Computed values

Within LAK on r²SCAN geometries, an O atom (bonded to 2 In and 2 Zn at 1.94 to 2.59 Å) in InGaZnO$_{4}$ (amorphous, quench rate = 270 K/ps) (melt-quench model no. 2, without defects) (remark: such values missed their lab check; a learned potential made the glass) is found to have a quadrupole coupling C_Q of ¹⁷O of 4.18 MHz.